Simulation summary

According to r²SCAN, cubic Ca$_{3}$Cu$_{4}$Ga$_{4}$ (space group I$\bar{4}$3m) has a Ca 3d projected DOS at the Fermi level (states/eV per Ca atom) of 0.51, a Cu 3d projected DOS at the Fermi level (states/eV per Cu atom) of 0.15, a Ga 4s projected DOS at the Fermi level (states/eV per Ga atom) of 0.034 and a Ga 4p projected DOS at the Fermi level (states/eV per Ga atom) of 0.66.
According to r²SCAN, tetragonal Zr$_{2}$Pd$_{3}$Zn (space group P4mm) has a Zr 4d projected DOS at the Fermi level (states/eV per Zr atom) of 0.81, a Pd 4d projected DOS at the Fermi level (states/eV per Pd atom) of 0.14 and a Zn 3d projected DOS at the Fermi level (states/eV per Zn atom) of 0.010.